First-principles data

the (1 0 0) Ag₃PS₄ surface in Pmn2₁ (11.3 Å thick layer) was studied in PBE, where its CBM depth below vacuum equals 3.88 eV. Within LDA, a chlorine dopant on an oxygen site (site 1 of 7) in barium titanium oxide Ba₂Ti₆O₁₃ in C2/m (3.85% Cl doping) is found to have a density of states within about 0.4 eV of the Fermi energy of 0.234 states/eV per atom. the (1 0 0) rutile GeO₂ surface in P4₂/mnm (6.6 Å thick layer) was studied in revPBE+D3(BJ) (remark: doubtful: it includes the strain energy of another functional's geometry), where its E_surf equals 1.26 J/m². SnGeSi₂O₈ in C2 was studied in PBE, where its theoretical bandgap energy equals 3.00 eV.